Co4Nb2O9 [P-3c1], at 600 K by r2SCAN+U => lattice contribution to the thermal conductivity parallel to a 2.6 W/m-K, lattice thermal conductivity along [010] 2.6 W/m-K, phonon thermal conductivity parallel to c 2.5 W/m-K
LiNbO2 [P6_3/mmc], temp. 300 K by DFT (r2SCAN) => phononic part of the thermal conductivity 20 W/m-K, isotopically pure κph 21 W/m-K, lattice thermal conductivity at a grain size of 100 nm 16 W/m-K, lattice thermal diffusivity (D_lat) 6.3 mm²/s, volumetric specific heat at constant volume 3.24 MJ/(m³ K), heat-capacity-weighted anharmonic phonon linewidth as a percentage of frequency 1.6